First-principles data

r2SCAN+rVV10//rev-vdW-DF2 run on Co(CO)2 adsorbed on Si-terminated CoSi2(111) precovered with 2.7 Co per nm², 1.12 nm² cell (remark: the same calculation in rev-vdW-DF2 missed its lab check on clean surfaces; may include the slab's own magnetism; the program warned about an electronic state) finished: formation energy (against Co(s), CH4(g), H2O(g) and H2(g)) = 3.34 eV, change in adsorption energy from the clean surface (positive if weaker) = 0.69 eV
r2SCAN+rVV10 run on polar o-HfO2 with 12.5% of the cations replaced by Y and 3.12% of the O sites left vacant as compensation, (111)-oriented film at +2% epitaxial strain, biaxial, one Hf28Y4O62 special quasirandom structure, uniform switching in which polar layers become spacers and vice versa finished: volume per cation site (at the transition state) = 34.41 Å³, theoretical band gap (at the transition state) = 4.13 eV
DD-r2SCAN run on bixbyite In2O3, Se_O, spin-polarized, total moment 1 μB at charge state +5 and 0 μB at charge state +4 (remark: it has rearranged away from the named sites; one charge is never the lowest (negative U); an unsure charge correction; such values missed their lab check) finished: emission width at 0 K (electron capture at charge +5) = 0.43 eV
PBEsol run on hydroxylated monoclinic HfO2(-111), with 2.3 terminal OH and 2.3 bridging OH per nm², band of the O-H stretch of OH bonded to Hf (one mode per cell) at the reacting site before the step O-H* + SiH3(NSi2H6) → O-SiH3* + disilazane, 1.3 nm² cell (remark: such values missed their lab check in r2SCAN+rVV10) finished: harmonic wavenumber = 3704 cm-1
HSE06 (relaxed in HSE06) run on Cl dopant at the O site of amorphous In-Zn-O with cation ratio In:Zn = 1:2, on a fourfold-coordinated O site with Zn (1.92, 1.99, 2.08 Å) and In (2.10 Å) neighbors in the pristine host (remark: a learned potential made the glass; not checked against measurements; one site in one model) finished: Fermi level, counted upwards from the conduction band minimum, at which the ion takes two electrons and parts into a neutral O vacancy and a distant ion (charge +1) = 0.54 eV
LDA run on m-phase (P21/c) ZrO2 containing 12.5 at.% Al on a cation basis and compensating V_O on 3.12% of the O sites, with Al successively filling adjacent cation planes parallel to (001) of the polar phase, no external stress, supercell composition Zr28Al4O62 (remark: not checked against measurements) finished: mean optical permittivity = 4.99
r2SCAN run on TaN (tantalum nitride) [#187], cleavage fracture on a (10-10) plane decorated with Si_Ta substitutional defects, WC-type lattice, Si density 2.95 nm⁻² or 1 in 4 primitive plane cells, charge-neutral cell, cut between atomic layers 1.70 Å apart, exposing N on one side and Ta on the other (remark: r2SCAN probably overstates the clean faces' magnetism) finished: rigid separation energy (rigidly separated, far apart) = 5.202 J/m²
PBE0-D3(BJ) on r2SCAN+rVV10 geometries run on Al3O3N glass, reaction Al-N + H2 → Al-H + H-N of one molecule with one Al-N bond, for cleavage of one typical Al–N bond of length 1.85 Å, Al center bound to 2 O and 2 N, departing N bound to 4 Al, angles at N of 85°, 107° and 125° to the bond (remark: a learned potential made the glass; the attacked bond doesn't fully break) finished: theoretical gap of the cell at Γ (at the transition state) = 5.46 eV, theoretical gap of the cell at Γ (in the product) = 5.42 eV
r2SCAN ΔSCF on r2SCAN+rVV10 geometries run on hydroxylated (0001) surface of hexagonal La2O3 with 10.0 OH groups per nm², surface O atom (bonded to H and 2 La, and to Zr of the adsorbate; level with the adsorbate-free surface's top heavy atom) beside the adsorbed product of the step O-H* + O-Zr(NMe2)3* → (O)2Zr(NMe2)2* + HNMe2 (earlier: Zr(NMe2)4 binds at O-H and loses NMe2 as HNMe2), surface coverage 0.83 nm⁻² (remark: its lab check passed, but had no case like this; one of several forms of this termination; the surface is metastable, as it has a lower form; the substrate's O line converged slowly; the product may have lower forms; a little less sure, as it converged slowly) finished: core-level O 1s binding-energy shift (relative to the substrate's own line) = 2.69 eV, final-state (screening) part of the O 1s shift (relative to the substrate's own line) = 1.30 eV
rev-vdW-DF2 run on dissociation of adsorbed Co(CO)3(NO) into adsorbed Co(CO)2(NO) and CO on the Al/Co-terminated CoAl(110) surface bearing 3.3 C2H5 per nm², supercell area of 0.91 nm² (remark: this method missed its lab check on clean surfaces' barriers; the saddle has no imaginary mode on a rigid slab; further bonds break past the saddle) finished: activation barrier from the adsorbed reactant = 0.17 eV, energy of the transition state relative to the gas-phase reactant = -2.91 eV
PBEsol on HSE06 geometries run on rutile TiO2, Al_Ti–H_i, charge +1, spin 1/2, about C1 symmetry, nucleus: O with 3 Ti at 1.90 to 2.12 Å, 2.73 Å from the atom with the most spin (remark: the sign means little, as η is near 1) finished: quadrupole coupling eQVzz/h of ¹⁷O = -1.14 MHz
r2SCAN run on zinc-blende GaSb [#216], W_Ga, defect charge +1, spin magnetic moment 2 μB finished: distance from W to Sb (the 4 nearest Sb) = 2.66 Å, stretching force constant between W and Sb (the 4 nearest Sb) = 8.3 eV/Å²